Computed values

[r2SCAN+rVV10] Si(100)-(2×1):H,OH with one of each on every dimer and all OH along the same edge of the row, C atom (in CO; bonded to O, and to 2 Si of the surface) of reacted CO (inserted into a surface Si-Si bond), at a coverage of 0.85/nm² (remark: other products may be lower): C-O bond distance = 1.22 angstrom, shortest C(adsorbate)–Si(surface) bond length = 1.94 angstrom, length of the longest bond from carbon to surface silicon = 1.95 angstrom, height z (z = 0 at the top heavy atom of the adsorbate-free surface) = -0.5 angstrom
[DFT (r2SCAN)] amorphous InGaZnO4 (cooled at 3 K/ps), O atom (bonded to 1 In, 1 Ga and 2 Zn; 2.92 Å from the defect) at interstitial H (charge -1; as a hydroxyl; nearest metals Ga at 2.4 Å, Ga at 2.4 Å, Zn at 2.5 Å, In at 3.1 Å and In at 3.2 Å) (remark: such values missed their lab check; a learned potential made the glass; metals trap two of the electrons, and in HSE06 such forms are almost never as stable as charge +1; includes a lasting rearrangement of the glass): ¹⁷O C_Q = -2.64 MHz, quadrupole asymmetry parameter η = 0.36